First-principles data

Randomly distributed substitutional Ru on Al sites in Ru-Al compound Ru2Al3 (space group No. 139) (6.0 per 100 lattice sites, i.e. 10% of the Al sublattice, ferromagnetic initialization, static lattice, directionally averaged, two-current model) was studied in PBEsol + Kubo-Greenwood (remark: over 15% unsure, as the sampled cells differ; spin mixing could raise it; some moments ended antiparallel, which may not be the lowest order), where its ρ_res equals 182 uOhm cm and its residual electrical resistivity normalized by defect concentration equals 30 μΩ cm per % of sites.
Within LDA + Kubo-Greenwood on PBEsol geometries, amorphous Ni36Al24O40 (melt-quenched, begun with parallel moments, atoms at rest, two spin channels in parallel) (remark: the same calculation in PBEsol missed its lab check on glasses; the cells have too few levels near the Fermi level for a sure extrapolation; spin mixing could raise it; the true value may be far higher, owing to localization; its elements have begun to separate, so it may depend on the cell's size; one sample has a void; a learned potential made the glass) is found to have an electrical resistivity in the T → 0 limit of 651 uOhm cm.
Randomly distributed substitutional Pd on Cu sites in Cu (space group No. 225) (N_defects/N_sites = 25.0/100, static ions, directional average) was studied in LDA + Kubo-Greenwood on PBEsol geometries, where its ρ_res equals 13.2 uOhm cm and its residual electrical resistivity normalized by defect concentration equals 0.53 μΩ cm per % of sites.
Within PBEsol + Kubo-Greenwood, randomly distributed substitutional Ag on Ta sites in Ta (space group No. 229) (N_defects/N_sites = 6.0/100, static ions, directional average) is found to have a ρ_res of 28.0 uOhm cm and a residual electrical resistivity normalized by defect concentration of 4.7 μΩ cm per % of sites.